Calculated properties

When the reaction CHNH2* → NH2* + CH* on Si-terminated NbSi2(10-12) is calculated with harmonic transition-state theory on rev-vdW-DF2 (remark: this method missed its lab check on barriers; the surface itself rearranges), the decadic logarithm of the forward rate coefficient in s⁻¹ at 200 °C is 3.7, the decadic logarithm of the forward rate coefficient in s⁻¹ at 300 °C is 5.4 and the decadic logarithm of the forward rate coefficient in s⁻¹ at 400 °C is 6.6.
We ran harmonic transition-state theory on RPBE//rev-vdW-DF2 on the reaction Al(CH3)2* + MoO2Br2* → Al(CH3)2Br* + MoO2Br* on Mo(110) (remark: only an estimate, as no saddle converged; a reactant or product has no intact minimum) and found that its log10 of the forward rate constant in s⁻¹ at 200 °C, per site at unit coverages is 7.4, its log10 of the forward rate constant in s⁻¹ at 300 °C, per site at unit coverages is 8.2 and its log10 of the forward rate constant in s⁻¹ at 400 °C, per site at unit coverages is 8.8.
We ran harmonic transition-state theory on rev-vdW-DF2 on the loss of one H atom from adsorbed HCOOH to the Ru(10-11) surface, leaving HCOO* and H* (remark: this method missed its lab check on barriers) and found that its decadic logarithm of the forward rate coefficient in s⁻¹ at 200 °C is 11.5, its decadic logarithm of the forward rate coefficient in s⁻¹ at 300 °C is 12.1, its decadic logarithm of the forward rate coefficient in s⁻¹ at 400 °C is 12.5, its 300 °C reverse rate constant per site at unit coverages, log10(k/s⁻¹) is 1.4 and its log10 γ at 300 °C, γ = reaction probability per gas-surface collision is 0.0.
We ran harmonic transition-state theory on r2SCAN+rVV10//rev-vdW-DF2 on CHCHC* → CCHC* + H* on Rh(111) precovered with 2.0 CN/nm² (surface cell area 1.01 nm²) (remark: the same calculation in rev-vdW-DF2 missed its lab check on clean surfaces' barriers; the slab's lower magnetic state isn't used) and found that its decadic logarithm of the forward rate coefficient in s⁻¹ at 200 °C is 5.3, its decadic logarithm of the forward rate coefficient in s⁻¹ at 300 °C is 6.7, its decadic logarithm of the forward rate coefficient in s⁻¹ at 400 °C is 7.6 and its 300 °C reverse rate constant per site at unit coverages, log10(k/s⁻¹) is 9.1.
When the reaction IrF6* + Si* → IrF5* + SiF* on Ir(111) is calculated with harmonic transition-state theory on rev-vdW-DF2 (remark: this method missed its lab check on barriers), the log10 of the forward rate constant in s⁻¹ at 200 °C, per site at unit coverages is 8.8, the log10 of the forward rate constant in s⁻¹ at 300 °C, per site at unit coverages is 9.5, the log10 of the forward rate constant in s⁻¹ at 400 °C, per site at unit coverages is 10.0 and the 300 °C reverse rate constant per site at unit coverages, log10(k/s⁻¹) is -14.2.
When dissociation of adsorbed CHNH2 into CHNH* and H* on Si-terminated t-MoSi2(112) (tetragonal) is calculated with harmonic transition-state theory on r2SCAN+rVV10//rev-vdW-DF2 (remark: the same calculation in rev-vdW-DF2 missed its lab check on barriers; the surface itself rearranges), the decadic logarithm of the forward rate coefficient in s⁻¹ at 200 °C is 3.3, the decadic logarithm of the forward rate coefficient in s⁻¹ at 300 °C is 4.9 and the decadic logarithm of the forward rate coefficient in s⁻¹ at 400 °C is 6.0.
When SiHOCH(CH3)2* → CH3CH(CH3)O* + SiH* on TiSi2(021) (C49, Si-term., a < c < b) is calculated with harmonic transition-state theory on r2SCAN+rVV10//rev-vdW-DF2 (remark: the same calculation in rev-vdW-DF2 missed its lab check on barriers; the surface itself rearranges), the decadic logarithm of the forward rate coefficient in s⁻¹ at 200 °C is 12.3, the decadic logarithm of the forward rate coefficient in s⁻¹ at 300 °C is 12.5 and the decadic logarithm of the forward rate coefficient in s⁻¹ at 400 °C is 12.7.